According to DFT (PBE), FeRb3O4 (P-42c, #112) has a largest site-resolved magnetic moment of 1.94 μB, a volume magnetization μ0M of 0.00 T and a FM stabilisation energy against the most favourable competing order of -4 meV per magnetic atom.